First-principles data

PBEsol on r²SCAN+rVV10 geometries predicts that (K,Ta)-substituted perovskite BaTiO<sub>3</sub> with 2 K_Ba and 2 Ta_Ti in a 8-f.u. cell (SG Cm, 1 SQS, stress = 0, pseudocubic a ≤ b ≤ c) (remark: not checked against measurements) has a mean Born effective charge of K along a of 1.19 e, a mean Born effective charge of K along b of 1.19 e, a mean Born effective charge of K along c of 1.19 e, a mean Born effective charge of Ba along a of 2.75 e, a mean Born effective charge of Ba along b of 2.75 e and a mean Born effective charge of Ba along c of 2.82 e.